First-principles data

* amorphous phase of In-Ga-Zn-O with 1:1:4 cation stoichiometry, O atom (bonded to 1 Ga and 2 Zn; 3.87 Å from the defect) at an O vacancy (charge +2; the missing O was bonded to 4 Zn; nearest metals Zn at 2.0 Å, Zn at 2.1 Å, Zn at 2.2 Å, Zn at 2.8 Å and Zn at 3.3 Å): r2SCAN (remark: not checked against measurements; a learned potential made the glass; without the cell's charged background, about 0.2 eV higher per unit of positive charge; with the core hole its sign may differ) O 1s BE shift (initial state only) vs. mean O BE of the defect-free film -0.55 eV, initial-state oxygen 1s core-electron binding energy minus that of the same atom without the defect -0.01 eV
* low-density a-InGaZnO4 (ρ = 5.24 g/cm³), O atom (bonded to 2 In, 1 Ga and 1 Zn; 2.78 Å from the defect) at an O vacancy (charge +2; the missing O was bonded to 2 In and 2 Zn; nearest metals Zn at 2.3 Å, Zn at 3.1 Å, In at 3.1 Å and In at 3.2 Å): r2SCAN (remark: not checked against measurements; a learned potential made the glass; without the cell's charged background, about 0.2 eV higher per unit of positive charge; with the core hole its sign may differ) O 1s BE shift (initial state only) vs. mean O BE of the defect-free film 1.14 eV, initial-state oxygen 1s core-electron binding energy minus that of the same atom without the defect -0.01 eV
* amorphous oxide of Ga and Zn in the atomic ratio 1:5, O atom (bonded to 2 Ga and 1 Zn; 3.36 Å from the defect) at an O vacancy (charge 0; the missing O was bonded to 1 Ga and 3 Zn; nearest metals Zn at 1.3 Å, Zn at 1.6 Å, Zn at 1.8 Å, Ga at 2.3 Å and Zn at 3.3 Å): r2SCAN (remark: not checked against measurements; a learned potential made the glass; with the core hole its sign may differ) O 1s BE shift (initial state only) vs. mean O BE of the defect-free film -0.03 eV, initial-state oxygen 1s core-electron binding energy minus that of the same atom without the defect -0.04 eV
* amorphous In-Ga-Zn oxide (In:Ga:Zn = 3:1:1), O atom (bonded to 1 In and 3 Zn; 2.92 Å from the defect) at an O vacancy holding two H (charge 0; as two H on metals; the missing O was bonded to 3 In; nearest metals In at 2.0 Å, In at 2.2 Å, In at 2.5 Å, Zn at 2.6 Å and In at 3.6 Å): r2SCAN (remark: not checked against measurements; a learned potential made the glass; with the core hole its sign may differ) O 1s BE shift (initial state only) vs. mean O BE of the defect-free film -0.04 eV, initial-state oxygen 1s core-electron binding energy minus that of the same atom without the defect 0.01 eV